DFT results

A neutral Ni-on-Mg antisite (site 2 of 3) in Mg₆CrNiO₈ [P4/mmm] (32-atom supercell) was studied in r2SCAN, where its density of states within about 0.4 eV of the Fermi energy equals 0.147 states/eV per atom, its DOS spin polarization near E_F equals -53.43 %, its M_tot per cell equals 12.25 Bohr magnetons and its largest atomic spin magnetic moment equals 3.059 Bohr magnetons.
Within HSE06, Co substituting for Ni in PdNi₂S₄ [I4₁/amd] (site fraction 1/8) is found to have a density of states within about 0.4 eV of the Fermi energy of 0.236 states/eV per atom.
Br substituting for Te (next to 2 Cu and 2 Zr) in Cu₂ZrTe₃ [C2/m] (site fraction 1/12) was studied in HSE06, where its density of states within about 0.4 eV of the Fermi energy equals 0.178 states/eV per atom.
Within r2SCAN, Hf substituting for Nb in CrTi₂NbN₄ [P2/m] (site fraction 1/4) is found to have a density of states within about 0.4 eV of the Fermi energy of 0.375 states/eV per atom, a DOS spin polarization near E_F of 1.28 %, a M_tot per cell of 9.028 Bohr magnetons and a largest atomic spin magnetic moment of 2.336 Bohr magnetons.
Within r2SCAN, neutral Xe in an interstitial position in Sr₂PtZn₇ [P4̄m2] (30-atom supercell) is found to have a density of states within about 0.4 eV of the Fermi energy of 0.418 states/eV per atom.
Cd substituting for Mg in MgRh2Al [P4/mmm] (1 in 8) was studied in MS-B86bl, where its density of states within about 0.4 eV of the Fermi energy equals 0.303 states/eV per atom.
A neutral Zn vacancy (site 2 of 3) in BaPtZn₄ [Pmma] (24-atom supercell) was studied in PBEsol, where its density of states within about 0.4 eV of the Fermi energy equals 0.464 states/eV per atom.
Within r2SCAN, a neutral Co vacancy (site 2 of 3) in Fe5Co3B8 [Pm] (32-atom cell) is found to have a density of states within about 0.4 eV of the Fermi energy of 0.500 states/eV per atom, a DOS spin polarization near E_F of -24.30 %, a M_tot per cell of 16.29 Bohr magnetons and a largest atomic spin magnetic moment of 2.072 Bohr magnetons.
A neutral Pt vacancy in HfPtTe₄ [P3̄m1] (24-atom supercell) was studied in rVV10, where its density of states within about 0.4 eV of the Fermi energy equals 0.432 states/eV per atom.
Ga substituting for Al in TiCuAl [Imma] (site fraction 1/12) was studied in r2SCAN, where its density of states within about 0.4 eV of the Fermi energy equals 0.507 states/eV per atom, its DOS spin polarization near E_F equals -0.20 %, its M_tot per cell equals 15.77 Bohr magnetons and its largest atomic spin magnetic moment equals 1.081 Bohr magnetons.
Within PBEsol, a neutral Pt vacancy in Sc₄PtAu₃ [Pmmm] (32-atom supercell) is found to have a density of states within about 0.4 eV of the Fermi energy of 0.803 states/eV per atom.
Within N12, Au₂Cu₃Zn₃ [Pmmm] is found to have a density of states within about 0.4 eV of the Fermi energy of 0.271 states/eV per atom.
Within r2SCAN+rVV10, Mn substituting for Mg in MgTaPd₆ [P4/mmm] (site fraction 1/4) is found to have a density of states within about 0.4 eV of the Fermi energy of 0.473 states/eV per atom, a DOS spin polarization near E_F of 3.00 %, a M_tot per cell of 4.438 Bohr magnetons and a largest atomic spin magnetic moment of 4.328 Bohr magnetons.
La4Ga3Tl [Pmm2] was studied in vdW-DF-cx, where its density of states within about 0.4 eV of the Fermi energy equals 1.120 states/eV per atom.
Ag7Al [Fm-3m] was studied in LDA (remark: doubtful), where its density of states within about 0.4 eV of the Fermi energy equals 0.258 states/eV per atom.
W2Rh3Zn [P4/mmm] was studied in HSE06, where its density of states within about 0.4 eV of the Fermi energy equals 0.440 states/eV per atom.